Compound, Space group, Theory, E_form [eV/atom]
LuCu₂Si₂, #139, r²SCAN, -0.6
In2Al3P3As2, Cm, SG4, -0.3